Computed values

Q: What does HSEsol give for the (100) surface of VGeSb (P4/nmm) (3.6 Å film)?
A: The largest local spin magnetic moment μ_spin is 2.115 μ_B.

Task: estimate the r2SCAN+rVV10 result for NiCa2N2 (No. 139).
Answer: largest local spin magnetic moment μ_spin 1.121 μ_B

Task: estimate the PBEsol result for a (100) slab of CoSrNa2O4 (No. 82) (8.5 Å thick).
Answer: largest local spin magnetic moment μ_spin 1.914 μ_B

Task: estimate the PBEsol result for Ta substituting for Pd in L12 FePd3 (Pm-3m) (1 in 24).
Answer: largest local spin magnetic moment μ_spin 3.286 μ_B

Q: What does HSEsol give for V2TiHf2S10 (No. 164)?
A: The largest local spin magnetic moment μ_spin is 1.208 μ_B.

Task: estimate the r2SCAN result for the (100) surface of Rb4IrO4 (I4/m) (12.2 Å film) (remark: not the ground state).
Answer: largest local spin magnetic moment μ_spin 1.361 μ_B

Q: What does AM05 give for Cd8Sr12GeP15 (No. 8) (remark: doubtful)?
A: The largest local spin magnetic moment μ_spin is 0.051 μ_B.

Task: estimate the TASK result for MgSnFeF6 (C2).
Answer: largest local spin magnetic moment μ_spin 3.763 μ_B

Q: What does r2SCAN+rVV10 give for Y7FeI12 (R-3)?
A: The largest local spin magnetic moment μ_spin is 0.796 μ_B.

Q: What does PBEsol give for a (11-20) slab of double perovskite CoFeLa2O6 (No. 148) (8.2 Å thick)?
A: The largest local spin magnetic moment μ_spin is 2.944 μ_B.

Q: What does HSEsol give for V3MoSe8 (No. 6)?
A: The largest local spin magnetic moment μ_spin is 1.234 μ_B.

Q: What does r2SCAN+rVV10 give for a copper substitutional on iron in FeB4O7 (No. 63) (site fraction 1/4) (remark: doubtful: the run may have ended in a false, metastable or unconverged electronic or spin state)?
A: The largest local spin magnetic moment μ_spin is 3.603 μ_B.

Q: What does r2SCANh give for an oxygen substitutional on phosphorus in ordered AlP0.4Sb0.6 (No. 119) (site fraction 1/10) (remark: doubtful: the result may have an error that comes from the set-up or the analysis)?
A: The largest local spin magnetic moment μ_spin is 0.136 μ_B.

Task: estimate the r2SCAN result for Sn substituting for In (4-fold site) in tetragonal InTe (I4/mcm) (1 in 16).
Answer: largest local spin magnetic moment μ_spin 0.103 μ_B

Q: What does LDA+U give for Co2AsO4Cl (No. 11)?
A: The largest local spin magnetic moment μ_spin is 2.696 μ_B.

Task: estimate the HLE16 result for AlFeF6 (No. 163).
Answer: largest local spin magnetic moment μ_spin 4.213 μ_B

Task: estimate the r2SCAN result for MnAg3P2O8 (No. 2).
Answer: largest local spin magnetic moment μ_spin 3.464 μ_B

Q: What does mBEEF give for Ni substituting for Nb in rhombohedral KNbO3 (R3m) (11.1% Ni)?
A: The largest local spin magnetic moment μ_spin is 0.045 μ_B.

Q: What does LDA give for V5Cs2O13 (No. 107) (remark: doubtful: the moment doesn't fit the electron count, so bands are partly filled on this k-mesh)?
A: The largest local spin magnetic moment μ_spin is 0.718 μ_B.

Task: estimate the r2SCAN+rVV10 result for FeLa2BaS5 (No. 140).
Answer: largest local spin magnetic moment μ_spin 3.330 μ_B

Task: estimate the r2SCAN result for a neutral Hf vacancy (next to 6 N) in CrHfCN (P3m1) (48-atom cell).
Answer: largest local spin magnetic moment μ_spin 2.487 μ_B

Q: What does r2SCAN give for a chromium substitutional on iron in AgNi6Fe (No. 123) (site fraction 1/4)?
A: The largest local spin magnetic moment μ_spin is 3.113 μ_B.

Task: estimate the LAK result for a neutral O interstitial in Fr2Na3Br5 (C2/m) (30-atom cell) (remark: doubtful: differences from other cells or methods may come from unequal k-meshes, smearings or other settings).
Answer: largest local spin magnetic moment μ_spin 1.294 μ_B

Task: estimate the PBEsol result for a bismuth substitutional on cadmium in ZrCdRbF7 (No. 63) (site fraction 1/4) (remark: doubtful: two programs disagree under PBEsol).
Answer: largest local spin magnetic moment μ_spin 0.232 μ_B